* bare AlN (10-10) substrate, As atom (in AsH2; bonded to 2 H, and to 2 Al of the surface) of reacted AsH3 (split into AsH2 (on Al) and H (on N)), adsorption density 1.08 nm⁻²: r²SCAN on r²SCAN+rVV10 geometries (remark: other products may be lower) Bader charge of As (ground state) -0.30 e, Bader charge of As (with the core hole, counting its charge) -0.21 e, adsorbate's gain of Bader electrons with the core hole (which overstates the charge transfer) 0.29
* CuAu-I ordered As2GaIn (P-4m2), zinc–silicon complex (Zn_Ga–Si_Ga), In and Ga in alternate (001) planes (the real alloy is mostly random), charge 0, atom: As with 1 Si at 2.37 Å, 1 Zn at 2.53 Å and 2 In at 2.64 Å, 2.4 Å from the defect: r²SCAN Bader charge of As (ground state) -0.79 e, change in the Bader charge of As (from the perfect crystal) -0.10 e
* zinc-blende GaAs (F-43m), Te on As's site next to Zn on Ga's site, charge 0: r²SCAN Bader charge of As (mean over 3 atoms 3.0 Å from the defect's centre) -0.68 e, Bader charge of Ga (mean over 3 atoms 3.4 Å from the defect's centre) 0.65 e, Bader charge of Ga (mean over 5 atoms 4.2 Å from the defect's centre) 0.67 e, Bader charge of Ga (mean over 3 atoms 5.0 Å from the defect's centre) 0.67 e